With DFT (r2SCAN), we obtain for UO3 (uranic oxide) [No. 10] a shear elastic modulus of 30 GPa and a tensile modulus of 74 GPa.
With DFT (r2SCAN), we obtain for ScAuGe [P63mc] a shear elastic modulus of 50.7 GPa and a tensile modulus of 132 GPa.